DFT results

amorphous In-Ga-Zn oxide (In:Ga:Zn = 3:1:1), O atom (bonded to 3 In and 1 Zn; 3.45 Å from the defect) at an O vacancy holding one H (charge +1; as H on metal; the missing O was bonded to 2 In and 2 Zn; nearest metals Zn at 2.0 Å, In at 2.1 Å, In at 2.4 Å, Zn at 2.6 Å and Zn at 3.1 Å) by DFT (r2SCAN) (remark: not checked against measurements; a learned potential made the glass; without the cell's charged background, about 0.2 eV higher per unit of positive charge; with the core hole its sign may differ) → initial-state contribution to the O 1s binding energy shift from the average over O atoms in the defect-free film 0.18 eV, O 1s binding energy shift without final-state effects, relative to the same atom in the absence of the defect 0.28 eV
non-crystalline In-Zn oxide of metal composition In:Zn = 1:3, O atom (bonded to 1 In and 3 Zn; 2.95 Å from the defect) at an O vacancy holding one H (charge +1; as H on metal; the missing O was bonded to 1 In and 3 Zn; nearest metals Zn at 1.7 Å, In at 2.1 Å, Zn at 2.2 Å, Zn at 2.5 Å and Zn at 3.1 Å) by DFT (r2SCAN) (remark: not checked against measurements; a learned potential made the glass; without the cell's charged background, about 0.2 eV higher per unit of positive charge; with the core hole its sign may differ) → initial-state contribution to the O 1s binding energy shift from the average over O atoms in the defect-free film 0.01 eV, O 1s binding energy shift without final-state effects, relative to the same atom in the absence of the defect 0.01 eV
a-InGaZnO4 (cooling rate 270 K/ps), O atom (bonded to 2 Ga and 1 Zn; 2.95 Å from the defect) at an O vacancy holding two H (charge 0; as two H on metals; the missing O was bonded to 2 Ga and 1 Zn; nearest metals Zn at 1.8 Å, Ga at 2.0 Å, Ga at 2.2 Å, In at 3.6 Å and Zn at 3.7 Å) by DFT (r2SCAN) (remark: not checked against measurements; a learned potential made the glass; includes a lasting rearrangement of the glass; with the core hole its sign may differ) → initial-state contribution to the O 1s binding energy shift from the average over O atoms in the defect-free film 0.03 eV, O 1s binding energy shift without final-state effects, relative to the same atom in the absence of the defect 0.50 eV
amorphous form of In2O3, O atom (bonded to 3 In; to 4 In without the defect; 1.82 Å from the defect) at interstitial H (charge -1; as a hydroxyl; nearest metals In at 2.6 Å, In at 2.7 Å, In at 2.8 Å, In at 2.9 Å and In at 3.0 Å) by DFT (r2SCAN) (remark: not checked against measurements; a learned potential made the glass; metals trap two of the electrons, and in HSE06 such forms are almost never as stable as charge +1; includes a lasting rearrangement of the glass; without the cell's charged background, about 0.2 eV higher per unit of positive charge; with the core hole its sign may differ) → initial-state contribution to the O 1s binding energy shift from the average over O atoms in the defect-free film -0.29 eV, O 1s binding energy shift without final-state effects, relative to the same atom in the absence of the defect -0.26 eV
amorphous 5:1:6 indium-gallium-zinc oxide, O atom (bonded to 2 In, 1 Ga and 1 Zn; to 1 In, 1 Ga and 1 Zn without the defect; 3.65 Å from the defect) at an O vacancy holding one H (charge -1; as H on metal; the missing O was bonded to 1 In, 1 Ga and 1 Zn; nearest metals Ga at 1.6 Å, In at 2.2 Å, Zn at 2.9 Å, In at 3.3 Å and In at 3.5 Å) by DFT (r2SCAN) (remark: not checked against measurements; a learned potential made the glass; it may ionize in a larger cell; metals trap two of the electrons, and in HSE06 such forms are almost never as stable as charge +1; without the cell's charged background, about 0.2 eV higher per unit of positive charge; with the core hole its sign may differ) → initial-state contribution to the O 1s binding energy shift from the average over O atoms in the defect-free film -0.09 eV, O 1s binding energy shift without final-state effects, relative to the same atom in the absence of the defect 0.11 eV
amorphous In-Ga-Zn oxide (In:Ga:Zn = 4:1:1), O atom (bonded to 2 In, 1 Ga and 1 Zn; 3.74 Å from the defect) at interstitial H (charge -1; as H on metal; nearest metals In at 1.9 Å, Zn at 2.0 Å, In at 2.0 Å, Ga at 3.2 Å and In at 3.5 Å) by DFT (r2SCAN) (remark: not checked against measurements; a learned potential made the glass; usually not the lowest form at this charge; without the cell's charged background, about 0.2 eV higher per unit of positive charge; with the core hole its sign may differ) → initial-state contribution to the O 1s binding energy shift from the average over O atoms in the defect-free film -0.05 eV, O 1s binding energy shift without final-state effects, relative to the same atom in the absence of the defect -0.04 eV
non-crystalline In-Ga oxide of metal composition In:Ga = 3:1, O atom (bonded to 2 In and 2 Ga; 3.64 Å from the defect) at interstitial H (charge -1; as H on metal; nearest metals In at 1.8 Å, In at 2.0 Å, Ga at 2.8 Å, In at 3.0 Å and Ga at 3.1 Å) by DFT (r2SCAN) (remark: not checked against measurements; a learned potential made the glass; usually not the lowest form at this charge; without the cell's charged background, about 0.2 eV higher per unit of positive charge; with the core hole its sign may differ) → initial-state contribution to the O 1s binding energy shift from the average over O atoms in the defect-free film 0.90 eV, O 1s binding energy shift without final-state effects, relative to the same atom in the absence of the defect -0.05 eV
non-crystalline In-Zn oxide of metal composition In:Zn = 1:1, O atom (bonded to 4 In; 3.05 Å from the defect) at interstitial H (charge -1; as a hydroxyl; nearest metals In at 2.6 Å, In at 2.6 Å, Zn at 2.7 Å, In at 2.7 Å and In at 2.9 Å) by DFT (r2SCAN) (remark: not checked against measurements; a learned potential made the glass; it may ionize in a larger cell; metals trap two of the electrons, and in HSE06 such forms are almost never as stable as charge +1; without the cell's charged background, about 0.2 eV higher per unit of positive charge; with the core hole its sign may differ) → initial-state contribution to the O 1s binding energy shift from the average over O atoms in the defect-free film 0.30 eV, O 1s binding energy shift without final-state effects, relative to the same atom in the absence of the defect -0.04 eV
amorphous Ga2O3, O atom (neighbours Ga at 1.82 Å (which has 4 O), Ga at 1.89 Å (4 O), Ga at 2.11 Å (5 O); 2.31 Å from the defect) at an O vacancy (charge +2; the missing O was bonded to 4 Ga; nearest metals Ga at 2.1 Å, Ga at 2.2 Å, Ga at 2.3 Å, Ga at 2.4 Å and Ga at 3.3 Å) by DFT (r2SCAN) (remark: not checked against measurements; a learned potential made the glass; without the cell's charged background, about 0.2 eV higher per unit of positive charge; with the core hole its sign may differ) → initial-state contribution to the O 1s binding energy shift from the average over O atoms in the defect-free film 0.58 eV, O 1s binding energy shift without final-state effects, relative to the same atom in the absence of the defect 0.73 eV
amorphous 2:1:1 indium-gallium-zinc oxide, O atom (bonded to 3 In and 1 Ga; 2.55 Å from the defect) at interstitial H (charge +1; as a hydroxyl; nearest metals In at 2.4 Å, In at 2.5 Å, Ga at 2.6 Å, In at 2.8 Å and In at 3.0 Å) by DFT (r2SCAN) (remark: not checked against measurements; a learned potential made the glass; without the cell's charged background, about 0.2 eV higher per unit of positive charge; with the core hole its sign may differ) → initial-state contribution to the O 1s binding energy shift from the average over O atoms in the defect-free film 0.52 eV, O 1s binding energy shift without final-state effects, relative to the same atom in the absence of the defect 0.09 eV
amorphous 3:1:2 indium-gallium-zinc oxide, O atom (bonded to 2 In and 2 Zn; 3.70 Å from the defect) at an O vacancy holding one H (charge -1; as H on metal; the missing O was bonded to 4 In; nearest metals In at 1.9 Å, In at 2.0 Å, In at 2.3 Å, In at 2.3 Å and Ga at 3.5 Å) by DFT (r2SCAN) (remark: not checked against measurements; a learned potential made the glass; metals trap two of the electrons, and in HSE06 such forms are almost never as stable as charge +1; without the cell's charged background, about 0.2 eV higher per unit of positive charge; with the core hole its sign may differ) → initial-state contribution to the O 1s binding energy shift from the average over O atoms in the defect-free film 0.05 eV, O 1s binding energy shift without final-state effects, relative to the same atom in the absence of the defect -0.16 eV
non-crystalline Ga-Zn oxide of metal composition Ga:Zn = 1:5, O atom (bonded to 4 Zn; 3.60 Å from the defect) at interstitial H (charge -1; as H on metal; nearest metals Zn at 1.6 Å, Zn at 1.7 Å, Zn at 3.2 Å, Zn at 3.2 Å and Zn at 3.2 Å) by DFT (r2SCAN) (remark: not checked against measurements; a learned potential made the glass; usually not the lowest form at this charge; without the cell's charged background, about 0.2 eV higher per unit of positive charge; with the core hole its sign may differ) → initial-state contribution to the O 1s binding energy shift from the average over O atoms in the defect-free film 0.47 eV, O 1s binding energy shift without final-state effects, relative to the same atom in the absence of the defect 0.06 eV
non-crystalline In-Ga oxide of metal composition In:Ga = 1:1, O atom (bonded to 2 In and 1 Ga; 3.59 Å from the defect) at an O vacancy (charge 0; the missing O was bonded to 2 In and 1 Ga; nearest metals Ga at 1.5 Å, In at 1.7 Å, In at 2.7 Å, Ga at 3.1 Å and Ga at 3.2 Å) by DFT (r2SCAN) (remark: not checked against measurements; a learned potential made the glass; with the core hole its sign may differ) → initial-state contribution to the O 1s binding energy shift from the average over O atoms in the defect-free film -0.04 eV, O 1s binding energy shift without final-state effects, relative to the same atom in the absence of the defect -0.01 eV
amorphous 1:1:2 indium-gallium-zinc oxide, O atom (bonded to 1 In, 1 Ga and 1 Zn; 3.87 Å from the defect) at an O vacancy (charge 0; the missing O was bonded to 2 Ga and 1 Zn; nearest metals Ga at 1.6 Å, Ga at 1.6 Å, Zn at 2.4 Å, Zn at 3.2 Å and Zn at 3.6 Å) by DFT (r2SCAN) (remark: not checked against measurements; a learned potential made the glass; with the core hole its sign may differ) → initial-state contribution to the O 1s binding energy shift from the average over O atoms in the defect-free film -0.78 eV, O 1s binding energy shift without final-state effects, relative to the same atom in the absence of the defect -0.02 eV
amorphous 1:1:4 indium-gallium-zinc oxide, O atom (bonded to 1 Ga and 2 Zn; 3.97 Å from the defect) at an O vacancy holding one H (charge +1; as H on metal; the missing O was bonded to 1 In and 3 Zn; nearest metals Zn at 1.7 Å, Zn at 1.9 Å, In at 2.2 Å, Zn at 2.5 Å and Ga at 3.6 Å) by DFT (r2SCAN) (remark: not checked against measurements; a learned potential made the glass; without the cell's charged background, about 0.2 eV higher per unit of positive charge; with the core hole its sign may differ) → initial-state contribution to the O 1s binding energy shift from the average over O atoms in the defect-free film -0.41 eV, O 1s binding energy shift without final-state effects, relative to the same atom in the absence of the defect 0.07 eV
amorphous 4:2:3 indium-gallium-zinc oxide, O atom (bonded to 1 In, 1 Ga and 2 Zn; 3.05 Å from the defect) at interstitial H (charge -1; as a hydroxyl; nearest metals Zn at 2.4 Å, Zn at 2.6 Å, Ga at 2.7 Å, In at 2.8 Å and In at 2.8 Å) by DFT (r2SCAN) (remark: not checked against measurements; a learned potential made the glass; metals trap two of the electrons, and in HSE06 such forms are almost never as stable as charge +1; without the cell's charged background, about 0.2 eV higher per unit of positive charge; with the core hole its sign may differ) → initial-state contribution to the O 1s binding energy shift from the average over O atoms in the defect-free film -0.08 eV, O 1s binding energy shift without final-state effects, relative to the same atom in the absence of the defect -0.06 eV
amorphous 5:1:3 indium-gallium-zinc oxide, O atom (neighbours Zn at 2.01 Å (which has 4 O), In at 2.11 Å (5 O), In at 2.17 Å (7 O), In at 2.30 Å (6 O); 2.51 Å from the defect) at an O vacancy (charge +2; the missing O was bonded to 2 In and 1 Zn; nearest metals Zn at 2.0 Å, In at 2.4 Å, In at 2.5 Å, In at 3.4 Å and In at 3.5 Å) by DFT (r2SCAN) (remark: not checked against measurements; a learned potential made the glass; without the cell's charged background, about 0.2 eV higher per unit of positive charge; with the core hole its sign may differ) → initial-state contribution to the O 1s binding energy shift from the average over O atoms in the defect-free film 0.49 eV, O 1s binding energy shift without final-state effects, relative to the same atom in the absence of the defect 0.38 eV